Calculated properties

Compound; Space group; System; Theory; Remark; Conduction-band effective mass [m_0]
Mg4Zn2GeO8; I4/mmm; -; r2SCAN+D3(BJ)-ATM; -; 0.31
Br6CdRhTl; P312, trigonal; -; r²SCAN; -; 0.95
Cl6HgNa2Sn; R3, rhombohedral; -; HSE06; -; 0.71
Br2CsF4RbTe; I-4m2, tetragonal; -; r²SCAN; doubtful; 0.69
In4SSe5; Pm, monoclinic; -; LMBJ; -; 0.23
Ba2F6Zn; P-3m1, trigonal; -; r²SCAN; -; 0.50
Cl2H5N; Imm2, orthorhombic; -; mTASK; -; 0.72
Cu2LaO4Y; P-6m2, hexagonal; 2:2 superlattice; rev-vdW-DF2; -; 1.11